Computed values

1. Th2N2Te (space group I4/mmm, #139), (001) slab, another cut of the same face: r2SCAN+rVV10 (remark: may be polar) E_surf 1.8 J/m2
2. CrB-type ThRh, (111) slab: PBE E_surf 1.1 J/m2
3. CeB2 (space group P6/mmm), (10-11) surface: PBE E_surf 1.6 J/m2
4. BiTh2N2 (space group I4/mmm, #139), (001) slab: r2SCAN+rVV10 E_surf 1.3 J/m2
5. RuO2 (space group P42/mnm), (101) surface: PBE E_surf 1.2 J/m2
6. C11b Ti2Pd, (110) slab: r2SCAN+rVV10 E_surf 2.4 J/m2
7. Ni9S10 (space group P-3m1, #164), (0001) slab, ISPIN = 1: PBE E_surf 0.0 J/m2
8. CoRhO2(OH)2 (space group Cm, #8), (010) slab, ISPIN = 1: r2SCAN+rVV10 E_surf 2.4 J/m2
9. titanium diarsenide (TiAs2) (space group Pnnm, #58), (110) slab: r2SCAN E_surf 0.8 J/m2
10. Pb5O4I2 (space group C2/m, #12), (100) slab: r2SCAN+rVV10 E_surf 0.3 J/m2
11. CuZnTe2 (space group I-42d), (110) surface: PBE E_surf 0.3 J/m2
12. Pt3ThS4 (space group Pm-3n), (211) surface: r2SCAN+rVV10 E_surf 1.0 J/m2